{"compound": "Li16O7", "space_group": "Fm-3m", "system": "element: O", "method": "harmonic phonons in HSE06 (as a correction to r2SCAN's)", "one-dimensional root-mean-square displacement of oxygen at 0 K (HSE06) [Å]": 0.0565, "one-dimensional root-mean-square displacement of oxygen at 298 K (HSE06) [Å]": 0.077}